Compound & Symmetry & Functional & Energy of mixing from Ge3N4 and Si3N4 in the P63/m structure [meV/atom] \\
\hline
Si5GeN8 & Pm & PBE & 11.11 \\